Simulation summary

rev-vdW-DF2 gives substitutional Al on the Mo site (Al(Mo)) in MoNbSe2Te2 (P3m1, no. 156) (substitution level 1/4) a lattice constant a of 3.539 Å, a lattice constant c of 13.48 Å, a mean distance from the doped site to its 6 nearest neighbours of 2.763 Å and a change in volume per atom of 2.719 %.